Computed values

Formula & Case & Method & Remark & Result \\
\hline
amorphous InGaZnO$_{4}$ & O atom (neighbours Ga at 1.85 Å (which has 4 O), Ga at 1.86 Å (4 O), In at 2.13 Å (4 O); 2.95 Å from the defect) at an O vacancy (charge 0; the missing O was bonded to 3 In and 1 Ga; nearest metals In at 1.5 Å, In at 2.1 Å, Ga at 2.5 Å, In at 2.8 Å and Ga at 3.5 Å) & LAK with a full core hole on r²SCAN geometries & such values missed their lab check; a learned potential made the glass & change in oxygen K-edge X-ray absorption onset energy from that of the same atom without the defect 0.25 eV; O K-edge absorption centroid shift relative to the same atom without the defect 0.22 eV \\
dehydrated a-SiO$_{2}$ (strained, exposed Si sites, 1.4 free OH nm⁻²) & surface Si atom (bonded to H and 3 O; 1.4 Å below the adsorbate-free surface's top heavy atom) beside reacted SiH2I2 (split into HI2Si (on O) and H (on Si)), adsorbed at a surface density of 0.69 × 10¹⁴ per cm² & r²SCAN+rVV10 & one small patch, and a learned potential made the glass; the surface is metastable, as it has a lower form; other products may be lower & internuclear distance of the silicon-hydrogen bond 1.47 Å; Si-O bond length (min) 1.62 Å; longest Si-O bond distance 1.64 Å \\